Simulation summary

formula & case & functional & remark & result \\
\hline
Si dangling bond bonded to three C atoms near the interface between nitrided SiO$_2$ and the polar faces of 4H-SiC & 0.7 Å into the 4H-SiC from interface 1, the Si face, (0001), of 4H-SiC against nitrided SiO2, total charge +1, reaction: Si-H → bare Si + H on a nearby anion & DFT-HSE06 & one path at one site in one model; this method missed its lab check & reverse activation energy 0.97 eV \\
(001) silicon with a SiO$_2$ overlayer & Si dangling bond (backed by three Si, a centre of the Pb family) near the interface, 0.9 Å into the Si from interface 1, total charge 0, reaction: Si-Cl + H2O → Si-OH + HCl & HISS & one path at one site in one model; the climb out of an intermediate well exceeds this barrier; more than one step, with one saddle converged; the products have a lower arrangement; not checked against measurements & reverse activation energy 0.02 eV \\
chlorinated monoclinic HfO$_2$($\bar{1}$11) surface at a Cl coverage of 9.2 nm⁻² & ligand transfer Cl* + Hdmae → dmae* + HCl (dmae = 2-dimethylaminoethoxide), which hands dmae to a top Hf atom (originally bonded to 4 O and 3 Cl), 1.31 nm² cell & rev-vdW-DF2//r²SCAN+rVV10 & r2SCAN+rVV10 missed its lab check on barriers; a far lower form of the product probably exists; a lower path may exist; includes the strain of a crowded layer & transition-state energy relative to the adsorbed products 1.37 eV \\
amorphous Ta2O5 with 4.7 OH per nm² & etch step *Ta + *OH + HF(g) → *Ta-F + H2O(g) (HF turning OH into H2O), at a site with one Ta that starts bonded to O at 1.90, O at 1.90, O at 1.90, O at 2.04, O at 2.09 and O at 2.10 Å, 1.27 nm² cell & RPBE//r²SCAN+rVV10 & not checked against measurements; a higher saddle may lie on the way; one patch of a glass that a learned potential made; the saddle covers only a later part of the step; the saddle covers only part of the step; the surface is metastable, as it has a lower form & backward activation energy E$_a$,b (adsorbed products as reference) 0.24 eV \\